Calculated properties

We ran r2SCAN+rVV10 on the band of the Si-H stretch of SiH bonded to Cl and two Si (one mode per cell) at the reacting site before the step Cl* + H* → HCl(g) (with one atom from each of two neighbouring top atoms that aren't dimerised (SiH-Cl and SiH-H); each site atom also has an outer H) on otherwise H-passivated Si(001)-(2×1) surface (supercell cross-section 2.4 nm²) and found that its ω_harm is 2163 cm-1, its anharmonic frequency (Morse estimate) is 2082 cm-1 and its ω_harm (D in place of H) is 1555 cm-1.
We ran rev-vdW-DF2 on the band of the antisymmetric Si-H stretch of SiH3 bonded to O (one mode per cell) at the reacting site after the step Hf-O-H* + SiH3(NiPr2) → Hf-O-SiH3* + HNiPr2 (earlier: HfCl4 binds at O-H and loses Cl as HCl, then H2O replaces the grafted group's Cl with OH, releasing HCl (three times)) on α-cristobalite SiO2(101) with 4.9 single silanols per nm² (1.6 nm² cell) (remark: such values missed their lab check in r2SCAN+rVV10; the product may have lower forms) and found that its ω_harm is 2150 cm-1.